DFT results

Compound & Space group & Case & Functional & Density of states within about 0.2 eV of the Fermi energy [states/eV per atom] \\
\hline
strontium cobalt arsenide SrCo2As2 & No. 139 & - & DFT (PBEsol) & 1.008 \\
Ga3N2As & No. 156 & -1% biaxial strain in the (0001) plane & WC & 0.129 \\
Ni3Cu3Sn2 intermetallic & No. 166 & - & optB88-vdW & 0.451 \\
Ba3Al2In2 intermetallic & No. 71 & - & MS2 & 1.049 \\